First-principles data

We ran r2SCAN-D4//ωB97X-D3(BJ) on the gas-phase dissociative ionization e⁻ + AlMe(OEt) → AlMe + OEt⁺ (rearranged) + 2 e⁻ (remark: not checked against measurements) and found that its thermodynamic threshold energy at 0 K is 9.90 eV.
When the gas-phase dissociative electron attachment e⁻ + ZnEt(OMe) → Zn(OMe) + C2H5⁻ is calculated with CCSD(T)//ωB97X-D3(BJ) (remark: not checked against measurements), the thermodynamic threshold energy at 0 K is 3.31 eV.
We ran r2SCAN-D4//ωB97X-D3(BJ) on the dipolar dissociation (DD) channel e⁻ + LaI3 → I⁻ + [LaI2]⁺ + e⁻ (gas phase) (remark: not checked against measurements) and found that its thermodynamic threshold energy at 0 K is 6.78 eV.
We ran r2SCAN-D4//ωB97X-D3(BJ) on the gas-phase dissociative electron attachment e⁻ + 4-NCC6H4NH2 → C7H4N (SMILES N#Cc1cc[c]cc1) + NH2⁻ (parent molecule: 4-aminobenzonitrile) (remark: not checked against measurements) and found that its thermodynamic threshold energy at 0 K is 3.77 eV.
When the dissociation of an isolated SnF2 molecule into SnF and F⁻ upon capture of a free electron is calculated with ωB97M-V//ωB97X-D3(BJ) (remark: not checked against measurements), the thermodynamic threshold energy at 0 K is 1.88 eV.
When the gas-phase dissociative electron attachment e⁻ + IrCp(CO)(NMe3) → IrCp(NMe3)⁻ (rearranged) + CO is calculated with PBE0-D3(BJ)//ωB97X-D3(BJ) (remark: not checked against measurements), the thermodynamic threshold energy at 0 K is 2.86 eV.
We ran PBE0-D3(BJ)//ωB97X-D3(BJ) on the gas-phase ion-pair formation e⁻ + Ir(MeCp)(CO) → Ir(MeCp)⁻ + CO⁺ + e⁻ (remark: not checked against measurements; a ground state's spin is unsure) and found that its thermodynamic threshold energy at 0 K is 16.07 eV.
We ran r2SCAN-D4//ωB97X-D3(BJ) on the gas-phase dissociative ionization e⁻ + RhH(chd) → RhH⁺ + chd + 2 e⁻ (chd: 1,3-cyclohexadiene) (remark: not checked against measurements) and found that its thermodynamic threshold energy at 0 K is 11.04 eV.